Calculated properties

We ran r2SCAN0 on La2NiSe4 (space group Fmmm) and found that its magnetic moment is 0.0 μB per atom.